First-principles data

At the r²SCAN on r²SCAN+rVV10 geometries level, a C atom (in C8H20N2Si; bonded to H, N and C, and to 3 Mo of the surface) of reacted SiH2(NEt2)2 (split into C8H21N2Si (on Mo) and H (on Mo)) on clean Mo(110) surface (coverage 0.65 per nm²) (remark: other products may be lower) shows a Bader charge on C in the ground state of -0.03 e, a Bader charge of C with the core hole (hole charge included) of -0.80 e and a ΔN_Bader of the adsorbate (core-hole state minus ground state, overestimates charge transfer) of 0.73.